DFT results

formula  case  functional  remark  result
extra O atom at an interstitial site near the amorphous Al₂O₃/amorphous InGaZnO₄ interface  5.3 Å into the amorphous InGaZnO4 from interface 2, bonded to 1 Ga + 1 O + 1 Zn at charge +2, bonded to 1 Ga + 2 In at charge -2  hybrid DFT (HSE06)  one site in one model; not converged with the cell's size; its depth differs with its charge; this method missed its lab check  effective electron correlation energy, U_eff, of the defect in charge state -1 -0.69 eV
fragmentation of surface-bound HCl into adsorbed Cl and H atoms on the Ni-terminated (100) facet of δ-Ni₂Si (Miller indices for b < a < c)  -  optB88-vdW//rev-vdW-DF2  the same calculation in rev-vdW-DF2 missed its lab check; the saddle is mainly another motion than the bond's breaking  activation barrier relative to the adsorbed reactant 0.07 eV; apparent activation energy relative to the gas-phase reactant -0.42 eV
diamond cubic elemental silicon  carbon-zinc pair (C_Si–Zn_Si), charge -1, spin 1/2, about Cs symmetry, nucleus: Si with 3 Si at 2.34 to 2.36 Å and 1 Zn at 2.42 Å, 3.78 Å from the atom with the most spin  hybrid DFT (HSE06)  -  net spin within the atom's Voronoi cell 0.006 electrons; site-projected net spin of s character (PAW sphere) -0.001 electrons; d-orbital spin population in the atom's PAW sphere 0.002 electrons
adsorbate-free W(110)  surface W atom (bonded to 10 W, and to C of the adsorbate; level with the adsorbate-free surface's top heavy atom; one of 2 alike) beside intact adsorbed benzene, coverage 0.88 per nm²  r2SCAN ΔSCF on r2SCAN+rVV10 geometries  its lab check passed, but had no case like this  W 4f7/2 core-level binding energy relative to EF (calibrated against one experimental peak) 31.16 eV; W 4f7/2 core-level shift with respect to the substrate line -0.23 eV; initial-state part of BE(W 4f7/2) − BE(substrate W 4f7/2) -0.13 eV; final-state contribution to the W 4f7/2 core-level shift relative to the substrate peak -0.10 eV
α-cristobalite SiO₂(101) surface with 4.9 single silanol groups per nm²  ordered monolayer of the silanetriol C6H8O3Si (O-H* + R-Si(OH)3 → O-Si(OH)2R* + H2O, R = phenyl), 4.9 molecules per nm², 2 per cell  rev-vdW-DF2  not checked against measurements; the silanes aren't cross-linked; includes a rearrangement of the surface  average reaction energy per adsorbate (uncoated surface and gas as reference, negative = favourable) -0.84 eV; area-normalised energy of reaction between the uncoated substrate and the vapour (negative when exothermic) -4.1 eV/nm²
gas-phase dissociative electron attachment e⁻ + TeMe(SMe) → TeMe + SMe⁻  -  PBE0-D3(BJ)//ωB97X-D3(BJ)  not checked against measurements  minimum energy thermochemically required for the reaction at 0 K 0.46 eV
amorphous InGaO_x (In/Ga = 1/5)  O atom (bonded to 2 In and 2 Ga; 3.18 Å from the defect) at an O vacancy (charge +2; the missing O was bonded to 3 Ga; nearest metals Ga at 1.7 Å, Ga at 2.1 Å, Ga at 2.2 Å, Ga at 2.4 Å and Ga at 3.2 Å)  HSE06 on r2SCAN geometries  such values missed their lab check; a learned potential made the glass  ¹⁷O C_Q 2.05 MHz
layered perovskite Sr₃Ti₂O₇ (Ruddlesden-Popper type) with Hf occupying 2 of the Ti sites in every 2 formula units  lowest arrangement found, stress-free, space group Cc, the ideal Ruddlesden-Popper cell's axes a ≤ b  DFT (LDA)  the same calculation in PBEsol on the r2SCAN+rVV10 structure missed its lab check  aa component of the electronic dielectric tensor 4.79; ε∞ along b 4.79; ε∞ along c 4.73
Ru(Me-amd)2 adsorbed on Ru(10-15)  Me-amd: N,N'-dimethylacetamidinate  rev-vdW-DF2  -  nearest-neighbour distance from adsorbate Ru to surface Ru 2.46 Å; minimum adsorbate–surface N–Ru distance 2.08 Å; minimum adsorbate–surface C–Ru distance 2.13 Å; r_max(C–N), adsorbate-internal bonds 1.48 Å; maximum C-C bond length within the adsorbate 1.51 Å; r_max(Ru–N), adsorbate-internal bonds 2.14 Å
gaseous SnHBr3  name: tribromohydridotin  ωB97M-V without VV10//ωB97X-D3(BJ)  not checked against measurements  mean static electronic polarizability volume α′ 15.5 Å³
SiHCl₃ + CH₃CH(CH₃)OH → SiHCl₂OCH(CH₃)₂ + HCl protolysis transition state in the gas phase  singlet path  ωB97X-D3(BJ)  -  magnitude of ν_imag 218 cm^-1; net Hirshfeld charge on the first reactant moiety -0.26 e
bare wurtzite ZnO(10-10)  reaction Zn* + 2 HCl(g) + CO(g) → Zn vacancy holding 2 H + ZnCl2(CO)(g) at a top Zn atom (originally bonded to 3 O), 1.34 nm² cell  RPBE//r2SCAN+rVV10  not checked against measurements  overall energy of reaction per atom etched -1.62 eV
HfO₂(-111) (monoclinic, hydroxylated, 2.3 terminal OH nm⁻² + 2.3 bridging OH nm⁻²)  C atom (in C8H13HfO; bonded to 3 H and C) of the adsorbed product of the step O-H* + Hf(MeCp)2Me(OMe) → O-Hf(MeCp)Me(OMe)* + MeCpH, coverage 0.76 per nm²  PBEsol ΔSCF on r2SCAN+rVV10 geometries  its lab check passed, but had no case like this; the product may have lower forms  C 1s binding energy (referenced to the vacuum level of the adsorbate-free surface, calibrated to one measured line) 290.10 eV
the gas-phase ion-pair formation e⁻ + SiMe2(CF3) → SiMe(CF3)⁻ + CH3⁺ + e⁻  -  PBE0-D3(BJ)//ωB97X-D3(BJ)  not checked against measurements  minimum energy thermochemically required for the reaction at 0 K 11.39 eV
adsorbate-free Mo(110)  band of the in-plane vibration of H bonded to three Mo (mixed with the up-and-down vibration of H bonded to three Mo; 2 modes per cell) at the reacting site after the step NH3 → NH2* + H* (NH3 dissociates at a bond to H), 1.1 nm² cell  r2SCAN+rVV10  such values missed their lab check in r2SCAN+rVV10; the product may have lower forms  ω_harm (intensity-weighted mean) 804 cm^-1; harmonic band position after H → D exchange 571 cm^-1
amorphous In-Ga-Zn oxide (In:Ga:Zn = 1:2:1)  H on metal at an O vacancy holding one H (charge +1)  LAK on r2SCAN geometries  such values missed their lab check, which had only other elements; a learned potential made the glass; some sites include a lasting rearrangement of the glass  unsigned quadrupolar coupling C_Q of the ²H nucleus, average of 12 sites 0.070 MHz; lower end of the range of ²H C_Q magnitudes at 12 sites 0.045 MHz; largest ²H NMR quadrupolar coupling magnitude C_Q in a set of 12 sites 0.092 MHz; 1σ dispersion in the magnitude of C_Q (e²qQ/h) for ²H over 12 sites 0.015 MHz
gas-phase electron–RuFCl₃ collision process yielding the RuFCl₂⁺ fragment ion, a neutral Cl atom and 2 free electrons  -  B2GP-PLYP-D3(BJ)//ωB97X-D3(BJ)  not checked against measurements; a ground state's spin is unsure  minimum energy thermochemically required for the reaction at 0 K 12.10 eV
α-AlF₃(01-12) with one extra AlF₃ formula unit  ligand transfer F* + AlCl2(CH3) → Cl* + AlFCl(CH3), which hands Cl to the added Al atom (originally bonded to 5 F), 1.92 nm² cell  transition-state theory on ωB97M-V//r2SCAN+rVV10  r2SCAN+rVV10 missed its lab check on barriers; a higher saddle may lie on the way; a lower path may exist; the barrier may be largely the molecule's release from another site  log10 k (k in s⁻¹) at 150 °C, starting from the adsorbed state -20.9; log10 k (k in s⁻¹) at 250 °C, starting from the adsorbed state -14.3; log10 k (k in s⁻¹) at 350 °C, starting from the adsorbed state -9.8
reaction CoH(tmeda)Cl* + H* → Co(tmeda)Cl* + H2* on Al/Co-terminated CoAl(110)  tmeda: tetramethylethylenediamine  harmonic transition-state theory on rev-vdW-DF2  this method missed its lab check on barriers  log10 of the reverse rate coefficient in s⁻¹ per surface site at 300 °C, for unit coverages of the reacting species 7.1
InP model cluster In(OH)₂(H₂O)-PH₂ at the first transition state of its indium–phosphorus bond cleavage by H₂SO₄ in aqueous medium  3 further explicit waters, etchant at 1 mol/L, its parts already together, a path on which the metal first binds the new group; at this point: In-O forms  B3LYP-D4/C-PCM  -  In–P(leaving group) distance 2.504 Å; magnitude of the imaginary frequency ν‡ 68 cm^-1; d(In–O) of the forming bond 3.105 Å; bond angle between the attacking and departing groups 177 °
monoclinic P21/c HfO₂ with 6.25% cation-site Al doping and 1.56% of O sites vacant for charge compensation  clamped to the polar phase's (111) plane at -2% biaxial strain, in its own lowest orientation, one quasi-random Hf30Al2O63 cell  DFT (r2SCAN)  not checked against measurements; the monoclinic phase is strongly distorted  shortest edge length of the pseudo-cubic unit cell 5.016 Å; median of the three pseudocubic lattice parameters 5.149 Å; largest pseudocubic lattice parameter 5.327 Å
reaction AlH₂(PH₃)(g) + e⁻ → AlH(PH₃)⁻(g) + H(g)  -  CCSD(T)//ωB97X-D3(BJ)  not checked against measurements  minimum energy thermochemically required for the reaction at 0 K 2.09 eV
monoclinic P21/c ZrO₂ with 6.25% cation-site La doping and 1.56% of O sites vacant for charge compensation  clamped to the polar phase's (001) plane at +3% biaxial strain, in its own lowest orientation, one quasi-random Zr30La2O63 cell  DFT (r2SCAN)  not checked against measurements  shortest edge length of the pseudo-cubic unit cell 5.156 Å; median of the three pseudocubic lattice parameters 5.252 Å; largest pseudocubic lattice parameter 5.476 Å
isolated Fe⁰–W⁰ atom pair  lowest electronic state found, relative to the separate atoms  scalar-relativistic MP2  not checked against measurements  interaction potential at an internuclear distance of 0.4 Å 4705.6 eV; interaction potential at an internuclear distance of 0.45 Å 3268.5 eV; interaction potential at an internuclear distance of 0.5 Å 2334.7 eV; interaction potential at an internuclear distance of 0.6 Å 1253.0 eV; interaction potential at an internuclear distance of 0.7 Å 679.6 eV; interaction potential at an internuclear distance of 0.8 Å 373.0 eV